First-principles data

| formula | system | method | remark | isotope shift of the harmonic wavenumber (¹⁵N in place of ¹⁴N at the defect's N) [cm-1] |
|---|---|---|---|---|
| hexagonal La2O3 | N–Sr complex (NO–SrLa), charge +3, at a 4-fold site of O, C1 but nearly Cs symmetry, local vibrational mode: the highest of 3 | r²SCAN | its lab check passed, but had no case like this | -21.1 |